Computed values

We ran HSE06 on a neutral B antisite on the Co site in orthorhombic Co2Rh3La2B4 (space group Fmmm, no. 69) (33-atom host supercell) and found that its N(E) within ~0.4 eV of E_F is 0.245 states/eV per atom.